Simulation summary

Compound  Symmetry  System  Functional  Remark  Result
W2C  P-31m  dissolved Zn, chemical-potential range limited by precipitation of the pure elements or by vacancies forming spontaneously, without other compounds as competing phases  optB86b-vdW on r2SCAN geometries  not checked against measurements  equilibrium Ea for interstitial diffusion from the ground-state site, W-rich 4.33 eV; equilibrium Ea for interstitial diffusion from the ground-state site, C-rich 4.41 eV
HfC  Fm-3m  dissolved Co, chemical-potential range limited by precipitation of the pure elements or by vacancies forming spontaneously, without other compounds as competing phases  r2SCAN  not checked against measurements  equilibrium Ea for interstitial diffusion from the ground-state site, Hf-rich 3.16 eV; equilibrium Ea for interstitial diffusion from the ground-state site, C-rich 3.25 eV
TiSi  Pnma  dissolved Sb, chemical-potential range limited by precipitation of the pure elements or by vacancies forming spontaneously, without other compounds as competing phases  RPBE on r2SCAN geometries  not checked against measurements  equilibrium Ea for interstitial diffusion from the ground-state site, Ti-rich 7.14 eV; equilibrium Ea for interstitial diffusion from the ground-state site, Si-rich 5.66 eV